First-principles data

Within ωB97M-V//ωB97X-D3(BJ), Cl⁺ fragment ion production via e⁻ + ZrH2Cl → ZrH2 + Cl⁺ + 2e⁻ in the gas phase (remark: not checked against measurements; a structure keeps a stray imaginary mode) is found to have a thermodynamic threshold (T = 0 K) of 18.34 eV.
aluminium nitride (P63mc) (B4 phase, fixed isotropic pressure 8 GPa, tensile axis [0001], all other stresses relaxed, hydrostatic state as the reference for stress and strain) was studied in r2SCAN meta-GGA (remark: on a k-mesh that may miss the band edges), where its computed bandgap under a tensile strain of 0% equals 5.25 eV, its computed bandgap under a tensile strain of 1% equals 5.26 eV, its computed bandgap under a tensile strain of 2.5% equals 5.24 eV, its computed bandgap under a tensile strain of 5% equals 4.91 eV, its computed bandgap under a tensile strain of 7.5% equals 4.54 eV and its computed bandgap under a tensile strain of 10% equals 4.14 eV.
A F–H defect pair (F(O)–H(i)) in sinoite (disilicon dinitride oxide) (in the q = -2 charge state) was studied in r2SCAN meta-GGA (remark: such values missed their lab check), where its initial-state chemical shift of the nitrogen 1s binding energy for one atom 3.7 Å from the centre of the defect, referenced to the perfect lattice equals -1.39 eV and its initial-state chemical shift of the oxygen 1s binding energy for one atom 3.9 Å from the centre of the defect, referenced to the perfect lattice equals -1.14 eV.
WOI2 adsorbed on W(110) was studied in detailed balance with unit sticking on rev-vdW-DF2 (remark: this method missed its lab check on binding energies; some starts fell apart, so it may be short-lived), where its log10 of the desorption rate constant in s⁻¹ at 200 °C equals -45.9, its log10 of the desorption rate constant in s⁻¹ at 300 °C equals -34.6 and its log10 of the desorption rate constant in s⁻¹ at 400 °C equals -26.7.
Within r2SCAN+rVV10, TiO2 in the anatase structure ((101)-oriented film under 0% biaxial strain, space group I41/amd, axes of the ideal anatase cell) (remark: this method missed its lab check; r2SCAN+rVV10 missed a lab check of how strain shifts anatase's soft mode) is found to have a frequency of the a-polarised soft phonon of 240 cm-1, a soft-mode frequency along the b axis of 240 cm-1, a soft-mode wavenumber along c of 340 cm-1, a Δε_soft/ε_ion along a of 0.82, a proportion of the ionic dielectric response along b arising from the soft phonon of 0.82 and a soft-mode fraction of the ionic dielectric constant along c of 1.
Within rev-vdW-DF2, the reaction Mo(CH2CHCH2)Cp(CO)* → Mo(CH2CHCH2)(Cp)* + CO* on Mo(321) (remark: this method puts whole depositions too far uphill) is found to have a reaction energy relative to isolated adsorbed species, without coadsorbate interactions of -0.16 eV.
a 5-layer stack of WS2 in AbA BcB AbA BcB CbC stacking (stacking listed bottom to top, anions in uppercase) was studied in DFT-LDA (remark: not checked against measurements), where its unit-cell parameter frozen at the single-layer value equals 3.131 Å, its potential step ΔV (upper minus lower vacuum) equals -79.8 mV and its P_2D (out of plane, positive upward) equals -0.707 pC/m.
Within scalar-relativistic r2SCAN, an isolated pair of neutral B and Cd atoms (lowest electronic state found, classical scattering by the repulsive part of the potential, by centre-of-mass energy) (remark: not checked against measurements) is found to have a momentum-transport cross section for collisions at 100 eV of 2.48 Å², a momentum-transport cross section for collisions at 300 eV of 1.42 Å², a momentum-transport cross section for collisions at 1000 eV of 0.658 Å² and a momentum-transport cross section for collisions at 3000 eV of 0.281 Å².
Within RPA@PBEsol//r2SCAN+rVV10, the reaction O(surface) + 2 HF(g) → 2 F(surface) + H2O(g) on initially bare amorphous InGaZnO4 surface after substitution of 2 F for each of 3.4 O atoms per nm² (in-plane supercell area: 1.16 nm2) (remark: not checked against measurements; a rebuilt layer, which a real surface needn't reach; one patch of a glass that a learned potential made) is found to have a mean reaction energy between zero coverage and this coverage of -1.80 eV.
titanium mononitride (Fm-3m) ([100] tensile test under a steady hydrostatic tensile preload of 2 GPa, otherwise free to deform, stress and strain zeroed after preloading) was studied in r2SCAN meta-GGA (remark: past the first instability in r2SCAN), where its bond distance r_Ti–N (bond with the largest elongation, ε_tensile = 10%) equals 2.333 Å, its bond distance r_Ti–N (bond with the largest elongation, ε_tensile = 12.5%) equals 2.386 Å, its bond distance r_Ti–N (bond with the largest elongation, ε_tensile = 15%) equals 2.439 Å and its bond distance r_Ti–N (bond with the largest elongation, ε_tensile = 17.5%) equals 2.492 Å.
Within CCSD(T)//ωB97X-D3(BJ), the gas-phase dissociative ionization e⁻ + SnH2(vinyl) → SnH2⁺ (as loosely held pieces) + C2H3 + 2 e⁻ (remark: not checked against measurements) is found to have a thermodynamic threshold (T = 0 K) of 9.80 eV.
the SiBr3N(CH3)2 adsorbate on (021)-oriented C49 TiSi2 terminated by its Si plane (lattice constants a < c < b) was studied in optB88-vdW//rev-vdW-DF2 (remark: the same calculation in rev-vdW-DF2 missed its lab check on binding energies), where its ΔG_ads (harmonic approximation, 200 °C, 10 Pa) equals 0.57 eV, its ΔG_ads (harmonic approximation, 300 °C, 10 Pa) equals 0.86 eV and its ΔG_ads (harmonic approximation, 400 °C, 10 Pa) equals 1.14 eV.